Simulation summary

Compound; Space group; System; Method; Result
Zn₄SiN₄; P4₂/nmc, No. 137; -; r2SCAN; volume 10.2 Å³/atom
InTiN₂; Pna2₁, No. 33; -; r2SCAN; "density 5.57 g/cm³; energy above competing phases 337 meV/atom; cohesive energy 4.87 eV/atom; states at Fermi level 0.32 per eV per atom"
La₂SbO₅; P1̄, No. 2; -; r²SCAN+rVV10; energy above competing phases 52 meV/atom
Y2CoSe; Cmcm; (010) surface; r2SCAN; work function 3.21 eV
(301̄)-oriented Tc₂OBr₂Cl₄ surface; C2/m, No. 12; -; r²SCAN+rVV10; surface energy 0.16 J/m2
Y₃FeNi; C2/m, No. 12; -; LDA; formation energy -0.14 eV/atom
La2PtAs2; P63/mmc; -; r2SCAN; bulk modulus 91 GPa
Mo₃Te₅; P1̄, No. 2; -; r²SCAN+rVV10; states at Fermi level 0.16 per eV per atom